DFT results

1. α-cristobalite SiO2(101) surface with 4.9 single silanols/nm², etch step (*O)3Zr(OH) + HF(g) + H2O(g) → (*O)3ZrF + H2O(g) + H2O(g) (HF replacing OH, with H2O as the proton's relay; Zr in place of the reacting Si atom), 1.63 nm² cell: RPBE//r²SCAN+rVV10 (remark: r2SCAN+rVV10 missed its lab check on barriers; a barrierless path may exist; a higher saddle may lie on the way; the saddle covers only a later part of the step; the saddle covers only part of the step; the saddle may be that of another motion) transition-state energy relative to the adsorbed products 0.11 eV
2. N vacancy near the interface of a Si3N4 layer on the polar faces of Al0.25Ga0.75N, 1.4 Å into the Al0.25Ga0.75N from interface 1, the metal face, (0001), of Al0.25Ga0.75N against Si3N4, total charge +1, reaction: the N vacancy + H2 → 2 H on its cations: DFT (r2SCAN) (remark: one path at one site in one model; a doubtful saddle; no saddle lies above both ends; not checked against measurements) reverse barrier 1.93 eV
3. oxygen vacancy (V_O) close to the interface between amorphous HfO2 and amorphous InGaZn4O7, 2.7 Å into the amorphous InGaZn4O7 from interface 1, total charge 0, reaction: the O vacancy + H2 → 2 H on its cations: HISS (remark: one path at one site in one model; may include a change elsewhere in the stack; not checked against measurements) reverse barrier 1.75 eV
4. H-covered Si(001)-(2×1) with rebonded SB step edges, apart from the reacting sites, reaction Ge2H6(g) → GeH3* + GeH3* (dissociative adsorption; GeH3 goes to the Ge atom and GeH3 to the Si atom) at two neighbouring rebonded atoms at a step's foot (bare Si and bare Ge), 4.73 nm² cell: RPBE//r²SCAN+rVV10 (remark: r2SCAN+rVV10 missed its lab check on barriers; other bonds change too; the product isn't quite the equation's) reverse barrier 1.15 eV